Q: What does LDA on r2SCAN geometries give for slip by [001] on (100) in CoAl (Pm-3m) (remark: not checked against measurements)?
A: The unstable stacking fault energy (relaxed only along the normal) is 2337 mJ/m².

Task: estimate the transition-state theory on r2SCAN+rVV10 result for the reaction Mo(CO)6 → Mo(CO)5* + CO at a full inhibitor layer of acetylacetone (enol) (bound by Hacac + OH* → C5H7O2* + H2O; 3.6 per nm²) on a-Al₂O₃ with a surface OH coverage of 7.2 per nm² (in-plane cell area 1.11 nm², pressure of the gas 10 Pa) (remark: not checked against measurements; a surface atom is drawn up, over an unknown barrier; an unconfirmed saddle; one patch of a glass that a learned potential made; the slab has a lower form; with estimated vibrations).
Answer: log10 of the net rate per site in s⁻¹, ignoring competing reactions (150 °C) -18.8, log10 of the net rate per site in s⁻¹, ignoring competing reactions (250 °C) -15.2 and log10 of the net rate per site in s⁻¹, ignoring competing reactions (350 °C) -12.7

Task: estimate the transition-state theory on RPBE//r2SCAN+rVV10 result for the reaction Si2H6(g) → Si2H5* + H* (dissociative adsorption) at neighbouring atoms of two dimers in one row (bare Si and bare Si) on 2×1 reconstruction of the clean Si(001) surface (2.36 nm² supercell) (remark: r2SCAN+rVV10 missed its lab check on barriers).
Answer: log10 of the rate of crossing the barrier in s⁻¹ (from the gas at 1 Torr, per free site, 400 °C) -1.3, log10 of the rate of crossing the barrier in s⁻¹ (from the gas at 1 Torr, per free site, 600 °C) -0.7, log10 of the rate of crossing the barrier in s⁻¹ (from the gas at 1 Torr, per free site, 800 °C) -0.4 and log10 of the rate of crossing the barrier in s⁻¹ (from the gas at 1 Torr, per free site, 1000 °C) -0.1

Q: What does CCSD(T)//ωB97X-D3(BJ) give for gas-phase negative ion formation via e⁻ + HfI₃ → HfI₂⁻ + I (remark: not checked against measurements; includes a large, rough spin-orbit shift)?
A: The thermochemical threshold energy at 0 K is 2.09 eV.

Task: estimate the rev-vdW-DF2 result for the reaction Al(C2H5)3Cl* → Al(C2H5)3* + Cl* on Al/Ir-terminated IrAl(110) (remark: this method puts whole depositions too far uphill; a bond is so stretched that an adsorbate may be little more than its pieces).
Answer: reaction energy (each species adsorbed separately) -0.21 eV

Task: estimate the RPBE//rev-vdW-DF2 result for Rh(Me-amd)(CO)2 adsorbed on Si-terminated MnP-type RhSi(011) (axes b < a < c) (Me-amd: N,N'-dimethylacetamidinate) (remark: the same calculation in rev-vdW-DF2 missed its lab check on binding energies; some starts fell apart, so it may be short-lived).
Answer: harmonic free energy of adsorption at 10 Pa (200 °C) -0.02 eV, harmonic free energy of adsorption at 10 Pa (300 °C) 0.30 eV and harmonic free energy of adsorption at 10 Pa (400 °C) 0.62 eV

Q: What does r2SCAN on r2SCAN+rVV10 geometries give for an N atom (in C8H20HfN2; bonded to 2 C and Hf) of the adsorbed product of the step O-H* + O-Hf(NEt2)3* → (O)2Hf(NEt2)2* + HNEt2 (earlier: Hf(NEt2)4 binds at O-H and loses NEt2 as HNEt2) on hydroxylated (1̄11) surface of monoclinic HfO₂ with 2.3 terminal and 2.3 bridging OH groups per nm² (coverage = 0.76/nm2) (remark: the product may have lower forms)?
A: The Bader charge of N (ground state) is -1.29 e, the Bader charge of N (with the core hole, counting its charge) is -1.19 e and the adsorbate's gain of Bader electrons with the core hole (which overstates the charge transfer) is 0.21.

Q: What does rev-vdW-DF2 give for Ti(HBr)(NH₂)Br₂ on N/Ti-terminated TiN(100)?
A: The Ti-N bond length within the adsorbate is 2.03 Å and the N-H bond length within the adsorbate is 1.02 Å.

Task: estimate the B3LYP-D4/C-PCM result for intermediate 2 of the Si(GeH₃)(OH)₂-GeH₃ + H₂F₃⁻ reaction in water (Si–Ge scission, cluster model of SiGe) (3 further explicit waters, etchant at 1 mol/L, associative path; at this point: adduct).
Answer: Si-Ge distance (bond to the leaving group) 2.407 Å, Si-F distance (new bond) 1.829 Å and angle between the new bond and the bond to the leaving group 89 degrees

Task: estimate the r2SCAN-D4//ωB97X-D3(BJ) result for the reactant complex of the gas-phase oxidative addition Ir(MeCp) + SiH2Cl2 → Ir(SiH2Cl)(MeCp)Cl (on the triplet surface) (remark: not checked against measurements; strong spin-orbit coupling is left out).
Answer: enthalpy at 298 K relative to the separated reactants -12.4 kJ/mol

Task: estimate the RPBE on rescaled rev-vdW-DF2 geometries result for one Br atom filling a single Si vacancy 2.1 Å beneath the Sc-terminated (010) facet of ScSi (axes c < a < b) (remark: the same calculation in rev-vdW-DF2 missed its lab check on pure metals).
Answer: substitution energy (Br taken from gaseous HBr minus ½ H2, Si returned to solid Si) 1.63 eV and segregation energy (from the like site 5.4 Å deep, negative if this site is favored) -0.35 eV

Q: What does DD-RSH-CAM give for substitutional Co on the Cd site in wurtzite CdSe?
A: The distance from the Co atom to its nearest neighbour, Se (charge 0) is 2.51 Å and the displacement of the Co atom from the lattice site (charge 0) is 0.02 Å.

Task: estimate the rev-vdW-DF2 on r2SCAN+rVV10 geometries result for one H2 molecule in Si₄₆N₃₂C₂₆H₂₈ model of a-SiCN:H at 21 at% H (bottleneck site of one cell, centred 1.62 Å from the nearest atom of the original gas-free glass, encircled by 8 Si, 4 C and 4 N ring atoms, nearest contact hydrogen to hydrogen at 1.57 Å) (remark: not checked against measurements; the glass is a bond-switching model; for the intact gas, which may also react with the glass).
Answer: barrier to permeation (highest point of the easiest path through the glass, relative to the free gas) 0.65 eV and barrier to diffusion (highest point of the easiest path through the glass, relative to the lowest site) 0.83 eV

Q: What does DFT (r2SCAN) give for an O atom (bonded to 2 Ga and 1 Zn; 3.92 Å from the defect) at interstitial H (charge +1; as a hydroxyl; nearest metals Zn at 2.4 Å, Ga at 2.4 Å, Ga at 2.5 Å, Ga at 2.5 Å and Zn at 2.6 Å) in amorphous multicomponent oxide with In, Ga and Zn cations in a mole ratio of 1:3:6 (remark: not checked against measurements; a learned potential made the glass; includes a lasting rearrangement of the glass; without the cell's charged background, about 0.2 eV higher per unit of positive charge; with the core hole its sign may differ)?
A: The initial-state O 1s binding-energy shift (relative to its element's mean in the defect-free film) is -0.19 eV and the initial-state O 1s binding-energy shift (relative to the same atom without the defect) is -0.10 eV.

Q: What does DFT (PBEsol) give for Re at a substitutional site in fcc Pt (remark: this method missed its lab check)?
A: The change in formation energy at a hydrostatic volume change of -1.5% is -24 meV, the change in formation energy at a hydrostatic volume change of +1.5% is 24 meV, the change in formation energy at -2% biaxial strain in the (111) plane is 35 meV, the change in formation energy at +2% biaxial strain in the (111) plane is 85 meV, the change in formation energy at -1% strain under uniaxial stress along [100] is -1 meV and the change in formation energy at +1% strain under uniaxial stress along [100] is 4 meV.

Task: estimate the r2SCAN-D4//PBE0-D3(BJ) result for the gas-phase reaction WH2Cp2 → WHCp2 + H (remark: not checked against measurements).
Answer: reaction enthalpy at 298 K 303.9 kJ/mol